Within r2SCAN, V$_{2}$MnCoIr$_{2}$Al$_{2}$ (space group P$\bar{4}$m2) is found to have an average partial charge on vanadium by Bader partitioning of 1.13 e, an average partial charge on manganese by Bader partitioning of 0.04 e, an average partial charge on cobalt by Bader partitioning of -0.53 e, an average partial charge on iridium by Bader partitioning of -2.87 e and an average partial charge on aluminum by Bader partitioning of 1.99 e.

Ca$_{6}$IrAg$_{5}$ (space group Cmmm) was studied in r2SCAN, where its reflectivity for light of wavelength 450 nm equals 55 %, its reflectivity for light of wavelength 550 nm equals 61 %, its reflectivity for light of wavelength 633 nm equals 63 % and its reflectivity for light of wavelength 650 nm equals 64 %.

Within r2SCAN, V2O(PO4) (space group I41/amd) is found to have an avg. spin mag. moment per V (own + induced) of 2.49 Bohr magnetons.

Rb$_{4}$PuO$_{5}$ (space group I4) was studied in r2SCAN+U, where its shortest Pu–O distance equals 2.00 angstrom and its shortest Rb–O distance equals 2.74 angstrom.